{"formula": "gas-phase reaction of WCl6 with HN(CH3)2 to form W(N(CH3)2)Cl5 by proton transfer and HCl elimination", "xc": "ωB97X-D3(BJ)", "ΔS_rxn at 298 K and 1 bar [J/(mol K)]": -6.5}
{"formula": "ligand-exchange channel leading from SiH(CH3)2(N(CH3)2) + SiH4 to SiH2(CH3)(N(CH3)2) + SiH3CH3 in the gas phase", "xc": "ωB97X-D3(BJ)", "ΔS_rxn at 298 K and 1 bar [J/(mol K)]": 10.1, "ΣZPE(products) − ΣZPE(reactants) [kJ/mol]": 3.0}
{"formula": "the gas-phase ligand exchange Ta(CH3)3Cl2 + Zn(C2H5)2 → Ta(C2H5)(CH3)2Cl2 + Zn(C2H5)(CH3)", "xc": "ωB97X-D3(BJ)", "ΔS_rxn at 298 K and 1 bar [J/(mol K)]": 12.7, "ΣZPE(products) − ΣZPE(reactants) [kJ/mol]": 0.5}
{"formula": "gas-phase oxidative addition of H2S to PtCl2(CO)2 to form PtH(SH)Cl2(CO)2", "xc": "ωB97X-D3(BJ)", "ΔS_rxn at 298 K and 1 bar [J/(mol K)]": -136.3, "ΣZPE(products) − ΣZPE(reactants) [kJ/mol]": 7.1}
{"formula": "the gas-phase silylation Ni(tmeda)Cl2 + SiH2Cl2 → Ni(SiHCl2)(tmeda)Cl + HCl", "case": "tmeda: tetramethylethylenediamine", "xc": "ωB97X-D3(BJ)", "ΔS_rxn at 298 K and 1 bar [J/(mol K)]": -49.4, "ΣZPE(products) − ΣZPE(reactants) [kJ/mol]": -1.7}
{"formula": "gas-phase protolysis Ni(CH2CHCH2)Cp + PH3 → Ni(CH2CHCH2)(PH2) + CpH", "xc": "ωB97X-D3(BJ)", "ΔS_rxn at 298 K and 1 bar [J/(mol K)]": 40.4, "ΣZPE(products) − ΣZPE(reactants) [kJ/mol]": 4.1}
{"formula": "reaction WO2Cl2 + (CH3)3CNH2 → WO2((CH3)3CNH)Cl + HCl in the gas phase", "xc": "ωB97X-D3(BJ)", "ΔS_rxn at 298 K and 1 bar [J/(mol K)]": -25.8, "ΣZPE(products) − ΣZPE(reactants) [kJ/mol]": -11.7}
{"formula": "gas-phase oxidative addition of CH3CH2I to the iridium complex Ir(hfac)(CO), yielding Ir(C2H5)(hfac)I(CO)", "case": "hfac: hexafluoroacetylacetonate", "xc": "ωB97X-D3(BJ)", "ΔS_rxn at 298 K and 1 bar [J/(mol K)]": -187.3, "ΣZPE(products) − ΣZPE(reactants) [kJ/mol]": 4.6}
{"formula": "gas-phase protolysis Rh(C2H4)2(acac) + N2H4 → Rh(NH2NH)(C2H4)2 + Hacac", "case": "Hacac: acetylacetone (enol), acac: acetylacetonate", "xc": "ωB97X-D3(BJ)", "ΔS_rxn at 298 K and 1 bar [J/(mol K)]": 29.2, "ΣZPE(products) − ΣZPE(reactants) [kJ/mol]": -1.5}
{"formula": "gas-phase reaction MoCl5(PH3) → MoCl5 + PH3", "xc": "PBE0-D3(BJ)", "remark": "this method missed its lab check", "entropy of reaction at 298 K and 1 bar [J/(mol K)]": 148}
{"formula": "the gas-phase ligand exchange VCl4 + BH3 → VHCl3 + BH2Cl", "xc": "ωB97X-D3(BJ)", "ΔS_rxn at 298 K and 1 bar [J/(mol K)]": 42.7, "ΣZPE(products) − ΣZPE(reactants) [kJ/mol]": -0.7}
{"formula": "gas-phase formation of GeH4 and AlH2Cl from GeH3Cl and AlH3 via ligand exchange", "xc": "ωB97X-D3(BJ)", "ΔS_rxn at 298 K and 1 bar [J/(mol K)]": -0.8, "ΣZPE(products) − ΣZPE(reactants) [kJ/mol]": 3.0}
{"formula": "gas-phase protolysis B(CH3)3 + CH3C(O)OH → B(CH3)2(OC(CH3)(O)) + CH4", "xc": "ωB97X-D3(BJ)", "ΔS_rxn at 298 K and 1 bar [J/(mol K)]": -25.2, "ΣZPE(products) − ΣZPE(reactants) [kJ/mol]": -0.8}
{"formula": "gas-phase silylation Sc(Me-amd)Cp2 + SiH4 → Sc(Me-amd)(SiH3)Cp + CpH", "case": "Me-amd: N,N'-dimethylacetamidinate", "xc": "ωB97X-D3(BJ)", "ΔS_rxn at 298 K and 1 bar [J/(mol K)]": 47.4, "ΣZPE(products) − ΣZPE(reactants) [kJ/mol]": 2.5}
{"formula": "gas-phase protolysis Ru(C2H5)Cp(CO)2 + PH3 → Ru(PH2)Cp(CO)2 + C2H6", "xc": "ωB97X-D3(BJ)", "ΔS_rxn at 298 K and 1 bar [J/(mol K)]": 6.8, "ΣZPE(products) − ΣZPE(reactants) [kJ/mol]": 8.6}
{"formula": "reaction of Ti(NH2)Cl3 with NH3 to form Ti(NH2)2Cl2 and HCl in the gas phase", "xc": "ωB97X-D3(BJ)", "ΔS_rxn at 298 K and 1 bar [J/(mol K)]": -14.4, "ΣZPE(products) − ΣZPE(reactants) [kJ/mol]": -9.5}
{"formula": "the gas-phase silylation ReCl5 + Si2H6 → Re(SiH3)Cl4 + SiH3Cl", "xc": "ωB97X-D3(BJ)", "ΔS_rxn at 298 K and 1 bar [J/(mol K)]": 19.8, "ΣZPE(products) − ΣZPE(reactants) [kJ/mol]": 1.9}
{"formula": "reaction of SnCl4 with H2O2 to form Sn(OOH)Cl3 and HCl in the gas phase", "xc": "ωB97X-D3(BJ)", "ΔS_rxn at 298 K and 1 bar [J/(mol K)]": 6.6, "ΣZPE(products) − ΣZPE(reactants) [kJ/mol]": -10.6}
{"formula": "gas-phase protolysis TaH3Cp2 + HCOOH → TaH2(HCOO)Cp2 + H2", "xc": "ωB97X-D3(BJ)", "ΔS_rxn at 298 K and 1 bar [J/(mol K)]": -52.8, "ΣZPE(products) − ΣZPE(reactants) [kJ/mol]": -16.6}
{"formula": "the gas-phase reaction TaMe5 + NH3 → TaMe4(NH2) + CH4", "xc": "PBE0-D3(BJ)", "remark": "not checked against measurements", "entropy of reaction at 298 K and 1 bar [J/(mol K)]": -14}
{"formula": "reaction of RhCl(CO)2 with CH3SH to form Rh(CH3S)(CO)2 and HCl in the gas phase", "xc": "ωB97X-D3(BJ)", "ΔS_rxn at 298 K and 1 bar [J/(mol K)]": -37.1, "ΣZPE(products) − ΣZPE(reactants) [kJ/mol]": -4.9}
{"formula": "gas-phase insertion Ti(CH3)2Cp2 + SiCl2 → Ti(SiCl2CH3)(CH3)Cp2", "xc": "ωB97X-D3(BJ)", "ΔS_rxn at 298 K and 1 bar [J/(mol K)]": -191.0, "ΣZPE(products) − ΣZPE(reactants) [kJ/mol]": 10.5}
{"formula": "reaction of HfH2F2 with H2 to form HfH3F and HF in the gas phase", "xc": "ωB97X-D3(BJ)", "ΔS_rxn at 298 K and 1 bar [J/(mol K)]": 16.8, "ΣZPE(products) − ΣZPE(reactants) [kJ/mol]": 7.3}
{"formula": "the gas-phase insertion ZrCl4 + GeH2 → Zr(GeH2Cl)Cl3", "xc": "ωB97X-D3(BJ)", "remark": "the bond is only partly broken in the product", "ΔS_rxn at 298 K and 1 bar [J/(mol K)]": -142.9, "ΣZPE(products) − ΣZPE(reactants) [kJ/mol]": 12.9}